Simulation summary

Task: estimate the LAK on r2SCAN geometries result for a Ga atom (bonded to 4 O and 1 H; to 4 O without the defect; 1.85 Å from the defect) at interstitial H (charge -1; as H on metal; nearest metals Ga at 1.6 Å, Ga at 1.9 Å, Ga at 2.8 Å, Ga at 2.9 Å and Ga at 2.9 Å) in amorphous Ga2O3 (remark: such values missed their lab check; a learned potential made the glass; usually not the lowest form at this charge; the sign means little, as η is near 1).
Answer: ⁷¹Ga quadrupolar coupling constant C_Q 10.0 MHz

Q: What does r²SCAN give for a substitutional Be impurity (Be(Al)) in fcc Al (remark: the same calculation in PBEsol missed its lab check)?
A: The isotropic elastic dipole (positive for lattice expansion) is -3.8 eV.

Q: What does PBEsol on r2SCAN+rVV10 geometries give for a free-standing (10-10) film of 12 cation layers cut from α (corundum, R-3c) Al2O3 (indexed on a 4.8 × 4.8 × 13.0 Å cell, with 3 NH3 taken up on each face per 62 Å² cell) (remark: not checked against measurements)?
A: The surface formation energy (mean of both faces, relative to the crystal and free NH3 at 0 K) is 1.07 J/m2, the E_rel (refs. bulk R-3c α phase and free NH3, 0 K) is 171.4 meV per cation and the energy of adsorption on the initially bare film, per NH3 (negative when energetically favoured) is -1.569 eV.

Q: What does HSE06 ΔSCF on r2SCAN geometries give for an O atom (of a hydroxyl; neighbours In at 2.19 Å (which has 5 O), In at 2.34 Å (6 O), In at 2.37 Å (6 O); H at 0.992 Å; 0.99 Å from the defect) at interstitial H (charge -1; as a hydroxyl; nearest metals In at 2.6 Å, In at 2.7 Å, In at 3.0 Å, In at 3.2 Å and In at 3.2 Å) in amorphous In2O3 (remark: a learned potential made the glass; it may ionize in a larger cell; metals trap two of the electrons, and in HSE06 such forms are almost never as stable as charge +1; includes a lasting rearrangement of the glass; without the cell's charged background, about 0.2 eV higher per unit of positive charge)?
A: The ΔEB(O 1s) with respect to the pristine-film O average is 1.55 eV.

Task: estimate the B3LYP-D4/C-PCM result for the aqueous cleavage of the Si-Ge bond of Si(GeH3)2(OH)-GeH3 (a cluster model of SiGe) by HF2⁻ (3 further explicit waters, etchant at 1 mol/L, associative path) (remark: this method missed its lab check; ωB97M-V's barriers for Ge and SiGe are far above those from measured etch rates).
Answer: Gibbs free energy at 25 °C of the upper point relative to the lower point (points taken from the ωB97M-V barrier) 69.6 kJ/mol

Task: estimate the LC-ωPBE-D3(BJ)/SMD//B3LYP-D4 result for Ge-H bond cleavage in Ge(SiH3)2(OH)-H (SiGe cluster model) by aqueous HF2⁻ (direct reaction in 1 M etchant without forming an adduct, 3 extra explicit solvent waters) (remark: this method missed its lab check; ωB97M-V's barriers for Ge and SiGe are far above those from measured etch rates).
Answer: overall free-energy barrier ΔG‡ (25 °C, largest climb from the reactants or any earlier minimum) 119.3 kJ/mol and decadic logarithm of the Eyring–Polanyi rate per bond in s⁻¹ at 25 °C with etchant at 1 mol dm⁻³ -8.1

Task: estimate the ωB97M-V/SMD//B3LYP-D4 result for Hf–N bond breaking by OH⁻(aq) in the Hf(OH)3-NHHf(OH)3 cluster model of an oxidized Hf nitride surface (extra explicit H2O: 3, etchant: 1 mol/L, reaction type: hydrolysis) (remark: this method missed its lab check; the change with temperature is unreliable; the metal has fewer neighbors than in many solids, so may react far more easily than its film; the metal may hold too few waters; ωB97M-V's barriers on metals are below measured ones; forms with a further bridge, which can be much lower, were left out).
Answer: overall free-energy barrier ΔG‡ (80 °C, largest climb from the reactants or any earlier minimum) 47.2 kJ/mol and decadic logarithm of the Eyring–Polanyi rate per bond in s⁻¹ at 80 °C with etchant at 1 mol dm⁻³ 5.9

Q: What does r2SCAN+rVV10 give for the etch step (*Ge)GeF3 + HF(g) → *GeH + GeF4(g) (HF breaking the last Ge-Ge back bond; once the site has reacted with 2 HF) on Ge(111) with a monolayer of H (one on each outermost Ge atom) (lateral cell size: 1.25 nm²) (remark: may include the relief of strain in an etched pit; other bonds change too; the product probably lies well above its usual form)?
A: The shift in the out-of-plane dipole per cell relative to the pre-step surface (positive toward vacuum, after reaction and loss of any volatile product) is 0.56 e Å.

Q: What does r²SCAN give for a Pd vacancy (V(Pd)) in Pd2Si (P-62m) (remark: this method missed its lab check on diffusion in compounds; the crystal distorts easily, so it may depend on the cell)?
A: The effective defect formation energy in the stoichiometric compound at 300 °C is 0.90 eV.

Q: What does RPBE-D3//r2SCAN+rVV10 give for Si(100)-(2×1) with one Cl on each dimer atom and adsorbed C2H4 (coverage 0.85 per nm², reacted: 2 of its C on 1 Si, inserted into a surface bond, and in the surface 1 Si-Si bond opened) (remark: not checked against measurements; other products may be lower)?
A: The ΔE_ads, reactive, from the gas phase (exothermic < 0) is -0.13 eV.

Q: What does RPBE give for a single Mo adatom on Ru(0001) with 0.25 ML Cr substituted into the top layer (remark: not checked against measurements; the added element's arrangement is assumed)?
A: The hopping barrier along the easiest diffusion direction is 0.795 eV.

Task: estimate the rev-vdW-DF2 result for Si(CH3)2(N(C(CH3)(NCH3))(CH3))/Cu(111) (remark: this method missed its lab check).
Answer: reaction energy of formation from gaseous CH4, NH3, SiH4 and H2 3.40 eV